Computed values

Task: estimate the r²SCAN result for AgVF$_6$ (P2$_1$/c, #14).
Answer: volume 14 Å³/atom